Calculated properties

HfSnS4 (C2/m), sheet, 2 layers by PBE+D3(BJ) => electron affinity χ 6.20 eV